Simulation summary

According to HSE06 hybrid DFT, MnTe2 [P-3m1, trigonal] has a calculated band gap of 0.00 eV.
According to r2SCAN meta-GGA, a (110) film of TaRh2Al (about 10 Å thick) has a calculated band gap of 0.00 eV.
At the r2SCAN+D4 level, the (110) surface of CaMgF4 [C2/c] (9.6 Å film) shows a calculated band gap of 6.98 eV.
According to HISS, the GaHfV(100) surface [P4/nmm, tetragonal] (film thickness 5.5 Å) has a calculated band gap of 0.00 eV.
At the PBEsol+DMFT level, the (110) surface of WMn2Si [Fm-3m] (10.1 Å film) shows a calculated band gap of 0.00 eV.
According to HSE06+D3, Al3GaIn2Se6 [Cm, monoclinic] has a calculated band gap of 2.04 eV.
At the DFT-LDA level, the B4CaNb(11-20) surface [P6/mmm, hexagonal] (film thickness 4.6 Å) shows a calculated band gap of 0.00 eV.
At the HSE03 level, the Co2Sc(10-10) surface [P6_3/mmc, hexagonal] (film thickness 12.4 Å) shows a calculated band gap of 0.00 eV. Measurements on bulk Co2Sc (MgCu2 type, Fd-3m) find a band gap of 0 eV (a metal, no gap).
According to r2SCAN+SOC, the SiTaV(100) surface [P4/nmm, tetragonal] (film thickness 8.8 Å) has a calculated band gap of 0.00 eV.
According to HSE06 hybrid DFT, the (001) surface of CaIrGaAl [C2/m] (7.1 Å film) has a calculated band gap of 0.00 eV.
According to HISS, the (100) surface of Ag2GeSSe2 [Cmc21] (18.2 Å film) has a calculated band gap of 1.91 eV.
According to HISS, MoRh2 [Pnma] has a calculated band gap of 0.00 eV. Measurements on MoRh2 (ε, hexagonal, P63/mmc) find a band gap of 0 eV (a metal, no gap).